With r2SCAN+rVV10, we obtain for FeZn15Sn16Sb16As16 (space group P1) a bulk modulus of 57 GPa.
With r2SCAN+rVV10, we obtain for LaNiSn (space group #62) a bulk modulus of 74 GPa.